DFT results

Formula & Symmetry & Case & Functional & Result \\
\hline
BaRuIrGe2 & I-4m2 & - & PBEsol+DMFT & largest long-lived d-shell local moment in the paramagnetic state 0.069 μB; max. d-shell μ_inst 1.437 μB; quasi-particle mass in units of the bare band mass 1.078 \\
trigonal ZrMo2S3Te3 & No. 156 & - & PBEsol+DMFT & largest long-lived d-shell local moment in the paramagnetic state 0.760 μB; max. d-shell μ_inst 2.017 μB; quasi-particle mass in units of the bare band mass 1.337 \\
orthorhombic Nb2Zr2CO3 & No. 65 & - & PBEsol+DMFT & largest long-lived d-shell local moment in the paramagnetic state 0.091 μB; max. d-shell μ_inst 1.589 μB; quasi-particle mass in units of the bare band mass 1.087 \\
triclinic MnPSe4 & No. 2 & - & PBEsol+DMFT & largest long-lived d-shell local moment in the paramagnetic state 2.557 μB; max. d-shell μ_inst 2.926 μB \\
cubic CoPdAs (cobalt palladium arsenide) & No. 216 & - & PBEsol+DMFT & largest long-lived d-shell local moment in the paramagnetic state 0.324 μB; max. d-shell μ_inst 1.482 μB; quasi-particle mass in units of the bare band mass 1.499 \\
tetragonal intermetallic Ti2Rh & No. 139 & - & PBEsol+DMFT & largest long-lived d-shell local moment in the paramagnetic state 0.036 μB; max. d-shell μ_inst 1.624 μB; quasi-particle mass in units of the bare band mass 1.145 \\
hexagonal intermetallic NbNiCuAl & No. 187 & - & PBEsol+DMFT & largest long-lived d-shell local moment in the paramagnetic state 0.120 μB; max. d-shell μ_inst 1.775 μB; quasi-particle mass in units of the bare band mass 1.185 \\
MnP-type NiSi & Pnma & - & PBEsol+DMFT & largest long-lived d-shell local moment in the paramagnetic state 0.031 μB; max. d-shell μ_inst 0.972 μB; quasi-particle mass in units of the bare band mass 1.105 \\
tetragonal intermetallic MoIr & No. 123 & - & PBEsol+DMFT & largest long-lived d-shell local moment in the paramagnetic state 0.000 μB; max. d-shell μ_inst 1.752 μB; quasi-particle mass in units of the bare band mass 1.069 \\
NiLi3 & P4/mmm & - & PBEsol+DMFT & largest long-lived d-shell local moment in the paramagnetic state 0.208 μB; max. d-shell μ_inst 0.939 μB; quasi-particle mass in units of the bare band mass 1.541 \\
orthorhombic intermetallic V2Al3Zn3 & No. 21 & - & PBEsol+DMFT & largest long-lived d-shell local moment in the paramagnetic state 1.157 μB; max. d-shell μ_inst 2.262 μB; quasi-particle mass in units of the bare band mass 1.892 \\
orthorhombic intermetallic MoPt3 & No. 47 & - & PBEsol+DMFT & largest long-lived d-shell local moment in the paramagnetic state 0.155 μB; max. d-shell μ_inst 1.785 μB; quasi-particle mass in units of the bare band mass 1.069 \\
rhombohedral intermetallic Ta2NiAl3 & No. 166 & - & PBEsol+DMFT & largest long-lived d-shell local moment in the paramagnetic state 0.057 μB; max. d-shell μ_inst 0.990 μB; quasi-particle mass in units of the bare band mass 1.070 \\
tetragonal intermetallic VCo3Al2 & No. 123 & uniaxial [001] strain of +1.2% & PBEsol+DMFT & largest long-lived d-shell local moment in the paramagnetic state 0.445 μB; max. d-shell μ_inst 1.889 μB; quasi-particle mass in units of the bare band mass 1.627 \\
rhombohedral cobalt metastannate & No. 148 & - & PBEsol+DMFT & largest long-lived d-shell local moment in the paramagnetic state 2.888 μB; max. d-shell μ_inst 2.909 μB \\
orthorhombic Ti2SiGe & No. 65 & - & PBEsol+DMFT & largest long-lived d-shell local moment in the paramagnetic state 0.136 μB; max. d-shell μ_inst 1.610 μB; quasi-particle mass in units of the bare band mass 1.151 \\
HfTiTe4 & P2/m & at 1.5 GPa & PBEsol+DMFT & largest long-lived d-shell local moment in the paramagnetic state 0.129 μB; max. d-shell μ_inst 1.542 μB; quasi-particle mass in units of the bare band mass 1.109 \\
tetragonal intermetallic SrMgTiPt2 & No. 119 & - & PBEsol+DMFT & largest long-lived d-shell local moment in the paramagnetic state 0.341 μB; max. d-shell μ_inst 1.661 μB; quasi-particle mass in units of the bare band mass 1.178 \\
rhombohedral TiVMo2O6 (titanium vanadium molybdenum oxide) & No. 146 & - & PBEsol+DMFT & largest long-lived d-shell local moment in the paramagnetic state 2.236 μB; max. d-shell μ_inst 2.537 μB \\
Ru2Co & P63/mmc & - & PBEsol+DMFT & largest long-lived d-shell local moment in the paramagnetic state 0.465 μB; max. d-shell μ_inst 1.585 μB; quasi-particle mass in units of the bare band mass 1.476 \\
tetragonal Rh2BaGeAs & No. 107 & - & PBEsol+DMFT & largest long-lived d-shell local moment in the paramagnetic state 0.035 μB; max. d-shell μ_inst 1.191 μB; quasi-particle mass in units of the bare band mass 1.054 \\
tetragonal intermetallic Ta4NiAl & No. 97 & - & PBEsol+DMFT & largest long-lived d-shell local moment in the paramagnetic state 0.069 μB; max. d-shell μ_inst 1.087 μB; quasi-particle mass in units of the bare band mass 1.038 \\
orthorhombic intermetallic TiAu5 & No. 65 & under an applied pressure of 20 GPa & PBEsol+DMFT & largest long-lived d-shell local moment in the paramagnetic state 0.596 μB; max. d-shell μ_inst 1.713 μB; quasi-particle mass in units of the bare band mass 1.430 \\
orthorhombic intermetallic MoIr5 & No. 65 & under an applied pressure of 12 GPa & PBEsol+DMFT & largest long-lived d-shell local moment in the paramagnetic state 0.094 μB; max. d-shell μ_inst 1.743 μB; quasi-particle mass in units of the bare band mass 1.024 \\